As-doped ZnSe (F-43m, 6.9×10²⁰ cm⁻³, 3.12% of Se sites substituted), periodic dopants in charge state q = 0, undoped lattice parameters from r2SCAN, w/o SOC
functional: LAK on r2SCAN geometries
remark: not checked against measurements
As contribution to the conduction band minimum: 1.3 %
CBM exchange splitting ΔEex (minority − majority): 0.005 eV